Formula; Symmetry; Method; Remark; Result; experimental value
YPt2B(11-21); P6222, hexagonal; r²SCAN; -; surface energy γ 1.8 J/m2; -
Sr9Cu2Cd4O14; C2/m; HSE; -; calculated band-gap energy 2.9 eV; -
Zr3ZnS(023); Cmcm, orthorhombic; r²SCAN; -; WF 3.9 eV; -
Zr4IrGa; I422, tetragonal; r²SCAN; the crystal is unstable; negative of the reaction energy for H2 uptake 2.45 eV per molecule; -
Ca2TiSnSi2O10; P-1, triclinic; r2SCAN+rVV10; -; "D_calc 4.09 g/cm³; decomposition energy (negative if stable) 1 meV per atom; crystal binding energy relative to isolated atoms 6.28 eV per atom"; -
SrCaH4; P21/m, monoclinic; r²SCAN; the crystal is unstable; energy cost of H2 loss 1.94 eV per molecule; -
Sn3Se3S; P21/m, monoclinic; r²SCAN; -; "shear elastic modulus 16 GPa; Young modulus 39 GPa"; -
Mo6Fe7; R-3m, rhombohedral; r²SCAN; -; average volume per atom 13 Å^3/atom; -
Ti2O(PO4)2·2H2O; P-1; r2SCAN+rVV10; -; incompressibility 41 GPa; -
rock-salt LaSb; -; r²SCAN; -; incompressibility 55 GPa; bulk modulus 71.5 GPa
Mo6Ni6C; Fd-3m, cubic; r²SCAN; -; average volume per atom 12 Å^3/atom; -
LiSbTeO6; R3, rhombohedral; HSE; -; calculated E_g^dir 3.23 eV; -